CH2-bridged OSG (SiCOH) with CH2 at 25% of the bridging sites (modeled as Si32C16O48H32), reaction Si-O + CH3OH → Si-OCH3 + H-O of one molecule with one Si-O bond, transition state for one representative 1.62 Å bond, attacked Si coordinated to 3 O and 1 C, leaving O coordinated to 2 Si at 133° to that bond by r2SCAN+rVV10 (remark: the glass is a bond-switching model; the highest of 2 saddles) -> imaginary frequency (rest of the glass fixed) 197 1/cm, interatomic distance from the attacked Si center to the leaving-group O 1.92 angstrom, Si–O distance (attacked atom to the molecule's O) 1.83 angstrom, O–H distance (O from the molecule, H the transferred atom) 1.47 angstrom, r(leaving O···transferred H) 1.03 angstrom
HfSiO4 in non-crystalline form, reaction Si-O + NH3 → Si-NH2 + H-O of one molecule with one Si-O bond, transition state for attack on a representative 1.62 Å Si–O bond, attacked Si coordinated by 4 O, leaving O by 2 Si at 138° to that bond by r2SCAN+rVV10 (remark: a learned potential made the glass; other bonds change too) -> imaginary frequency (rest of the glass fixed) 415 1/cm, interatomic distance from the attacked Si center to the leaving-group O 2.00 angstrom, Si–N distance (attacked atom to the molecule's N) 1.85 angstrom, N–H distance (N from the molecule, H the transferred atom) 1.43 angstrom, r(leaving O···transferred H) 1.09 angstrom